thermal three-pulse ALD of Rh on Rh(111): Rh(MeCp)(chd) first, O<sub>2</sub> second, H<sub>2</sub> third, doses: 10 Pa for 2 s then 100 Pa for 10 s then 100 Pa for 10 s, with 5 s purges, chd: 1,3-cyclohexadiene / a mean-field microkinetic model on r²SCAN+rVV10//rev-vdW-DF2 (worse than guessing on published processes) (remark: this model missed its lab check; the model has no sink for the precursor's carbon, so any that stays limits growth; the slab's lower magnetic state isn't used; self-limited growth) / net Rh growth per cycle at 200 °C: 3.1 atoms/nm² / net Rh growth per cycle at 300 °C: 3.1 atoms/nm² / net Rh growth per cycle at 400 °C: 2.0 atoms/nm²